Computed values

| compound | space group | theory | result |
|---|---|---|---|
| monoclinic manganese(III) arsenate | P21/c | r²SCAN+U | mean phonon frequency ⟨ω⟩ for Mn atoms 267 cm-1; mean phonon frequency ⟨ω⟩ for As atoms 327 cm-1; mean phonon frequency ⟨ω⟩ for O atoms 473 cm-1 |
| La3Ni2O6 | I4/mmm | r²SCAN+U | ⟨ωph⟩ 269 cm-1; TD derived from the average phonon frequency 516 K; largest phonon band gap 0 cm-1; zero-point energy correction 50.0 meV per atom; cv at 298 K 0.371 J/g·K |
| tetragonal AlReGe | I4mm | r2SCAN | mean phonon frequency ⟨ω⟩ for Re atoms 156 cm-1; mean phonon frequency ⟨ω⟩ for Al atoms 321 cm-1; mean phonon frequency ⟨ω⟩ for Ge atoms 204 cm-1 |
| trigonal V2CoBaNa2O8 | P-3 | r²SCAN+U | mean phonon frequency ⟨ω⟩ for Na atoms 176 cm-1; mean phonon frequency ⟨ω⟩ for Ba atoms 87 cm-1; mean phonon frequency ⟨ω⟩ for Co atoms 205 cm-1; mean phonon frequency ⟨ω⟩ for V atoms 428 cm-1; mean phonon frequency ⟨ω⟩ for O atoms 412 cm-1 |
| tetragonal KTeOF3 | P42/n | r2SCAN | mean phonon frequency ⟨ω⟩ for K atoms 124 cm-1; mean phonon frequency ⟨ω⟩ for Te atoms 186 cm-1; mean phonon frequency ⟨ω⟩ for O atoms 462 cm-1; mean phonon frequency ⟨ω⟩ for F atoms 245 cm-1 |
| orthorhombic beryllium aluminate | Pnma | r2SCAN | mean phonon frequency ⟨ω⟩ for Be atoms 709 cm-1; mean phonon frequency ⟨ω⟩ for Al atoms 433 cm-1; mean phonon frequency ⟨ω⟩ for O atoms 551 cm-1 |
| trigonal Sn2Sb2Te5 | P-3m1 | r²SCAN+rVV10 | mean phonon frequency ⟨ω⟩ for Sn atoms 78 cm-1; mean phonon frequency ⟨ω⟩ for Sb atoms 84 cm-1; mean phonon frequency ⟨ω⟩ for Te atoms 88 cm-1 |
| triclinic Fe11O12 | P-1 | r²SCAN+U | mean phonon frequency ⟨ω⟩ for Fe atoms 205 cm-1; mean phonon frequency ⟨ω⟩ for O atoms 388 cm-1 |
| Mg2FeIrO6 | R3 | r²SCAN+U | ⟨ωph⟩ 376 cm-1; TD derived from the average phonon frequency 721 K; largest phonon band gap 34 cm-1; zero-point energy correction 69.9 meV per atom; cv at 298 K 0.478 J/g·K |
| tetragonal ZnBa2N2 | I4/mmm | r2SCAN | mean phonon frequency ⟨ω⟩ for Ba atoms 91 cm-1; mean phonon frequency ⟨ω⟩ for Zn atoms 180 cm-1; mean phonon frequency ⟨ω⟩ for N atoms 344 cm-1 |
| trigonal GdCs3Sb2O6 | P-3m1 | r2SCAN | mean phonon frequency ⟨ω⟩ for Cs atoms 73 cm-1; mean phonon frequency ⟨ω⟩ for Gd atoms 127 cm-1; mean phonon frequency ⟨ω⟩ for Sb atoms 177 cm-1; mean phonon frequency ⟨ω⟩ for O atoms 350 cm-1 |
| cubic Cr4MgCuSe8 | F-43m | r2SCAN | mean phonon frequency ⟨ω⟩ for Cu atoms 126 cm-1; mean phonon frequency ⟨ω⟩ for Mg atoms 261 cm-1; mean phonon frequency ⟨ω⟩ for Cr atoms 210 cm-1; mean phonon frequency ⟨ω⟩ for Se atoms 153 cm-1 |
| Cu2InAlSe3S | P1 | r2SCAN | mean phonon frequency ⟨ω⟩ for Cu atoms 112 cm-1; mean phonon frequency ⟨ω⟩ for In atoms 124 cm-1; mean phonon frequency ⟨ω⟩ for Al atoms 308 cm-1; mean phonon frequency ⟨ω⟩ for Se atoms 158 cm-1; mean phonon frequency ⟨ω⟩ for S atoms 269 cm-1 |
| GaCrSnO6 | P42nm | r²SCAN+U | ⟨ωph⟩ 387 cm-1; TD derived from the average phonon frequency 743 K; largest phonon band gap 12 cm-1; zero-point energy correction 72.1 meV per atom; cv at 298 K 0.492 J/g·K |
| tetragonal IrNiBiO6 | P42nm | r²SCAN+U | mean phonon frequency ⟨ω⟩ for Bi atoms 142 cm-1; mean phonon frequency ⟨ω⟩ for Ni atoms 225 cm-1; mean phonon frequency ⟨ω⟩ for Ir atoms 205 cm-1; mean phonon frequency ⟨ω⟩ for O atoms 445 cm-1 |
| Si2Te | Cmcm | r²SCAN+rVV10 | ⟨ωph⟩ 248 cm-1; TD derived from the average phonon frequency 477 K; largest phonon band gap 0 cm-1; zero-point energy correction 46.2 meV per atom; cv at 298 K 0.350 J/g·K |